compound & case & theory & remark & base-10 logarithm of the equilibrium fractional coverage of the intact adsorbate at 250 °C, without reactions \\
\hline
bare W(110) & HfCl4 adsorbed on a full inhibitor layer of thiophene (bound by thiophene → C4H4S*; 2.7 per nm²), 1.48 nm² cell, gas at 10 Pa & transition-state theory on r²SCAN+rVV10 & not checked against measurements; with estimated vibrations & -7.1 \\